{"compound": "Al₃BN₂P₂", "space_group": "No. 115", "method": "PBEsol", "remark": "doubtful: the gap is so narrow that the bands may be inverted", "average electron effective mass [m_e]": 0.37}